Computed values

Compound, Space group, System, Functional, Remark, H − H(Cmce) [meV/atom]
CO2, P42/mnm, at 6 GPa, MACE-MPA-0 (machine-learned potential), doubtful: it includes the strain energy of another functional's geometry, 14.43
carbon diselenide (CSe2), "P4_2/mnm, #136", "at 0.5 GPa, started as P42/mnm", r2SCAN meta-GGA, doubtful: it includes the strain energy of another functional's geometry, 20.60